Calculated properties

A dilute Sn solute in MnPt (space group P4/mmm) was studied in r²SCAN (remark: it replaces Mn), where its solution enthalpy at the solid solubility limit equals 1.14 eV and its solute-induced volume change equals 8.2 Å³ per solute atom.

A dilute Nb solute in Cr5Ge3 (space group I4/mcm) was studied in r²SCAN (remark: it replaces Cr), where its solution enthalpy at the solid solubility limit equals 0.17 eV, its solute-induced volume change equals 3.3 Å³ per solute atom and its solute magnetic moment equals 0.3 μ_B.

Within r²SCAN, a dilute Y solute on Ti's site in Ti4CN3 (space group Pm-3m) is found to have a solution enthalpy at the solid solubility limit of 1.22 eV and a solute-induced volume change of 9.5 Å³ per solute atom.

Within r²SCAN, copper dissolved at low concentration in AlB2-type MgB2 (remark: it replaces Mg) is found to have a solution enthalpy at the solid solubility limit of 1.43 eV and a solute-induced volume change of -3.4 Å³ per solute atom.

Within r²SCAN, copper dissolved at low concentration in alpha-WC (remark: it replaces W) is found to have a solution enthalpy at the solid solubility limit of 4.23 eV and a solute-induced volume change of -0.9 Å³ per solute atom.

Within r²SCAN, tin dissolved at low concentration in WC-type NbN (remark: it replaces Nb) is found to have a solution enthalpy at the solid solubility limit of 3.73 eV and a solute-induced volume change of 4.4 Å³ per solute atom.

A dilute Bi solute in Zr3Se (space group Pnma) was studied in r²SCAN (remark: it replaces Se), where its solution enthalpy at the solid solubility limit equals 0.55 eV and its solute-induced volume change equals 13.5 Å³ per solute atom.

Gold dissolved at low concentration in Zr3RuO (space group Cmcm) was studied in r²SCAN (remark: it replaces Ru), where its solution enthalpy at the solid solubility limit equals -0.05 eV and its solute-induced volume change equals 3.4 Å³ per solute atom.

Within r²SCAN, copper dissolved at low concentration in Ti8CN7 (space group Fm-3m) (remark: it replaces Ti) is found to have a solution enthalpy at the solid solubility limit of 2.35 eV and a solute-induced volume change of 0.5 Å³ per solute atom.

A dilute Co solute in TaN (space group P-62m) was studied in r²SCAN (remark: it replaces Ta), where its solution enthalpy at the solid solubility limit equals 1.63 eV, its solute-induced volume change equals -2.8 Å³ per solute atom and its solute magnetic moment equals 2.0 μ_B.

Within r²SCAN, tantalum dissolved at low concentration in Mn4Al11 (space group P-1) (remark: it replaces Mn) is found to have a solution enthalpy at the solid solubility limit of 1.23 eV and a solute-induced volume change of 16.4 Å³ per solute atom.

Within r²SCAN, a dilute Ga solute in Pt3Si (space group Pnma) (remark: it replaces Si) is found to have a solution enthalpy at the solid solubility limit of -0.13 eV and a solute-induced volume change of 1.2 Å³ per solute atom.